Computed values

With DFT-PBE, we obtain for AlGaIn2O6 (Cm) (remark: doubtful: it includes the strain energy of another functional's geometry) an enthalpy of mixing ΔH_mix from the Cm end members Ga3AlO6 and In3AlO6 of 19.66 meV/atom.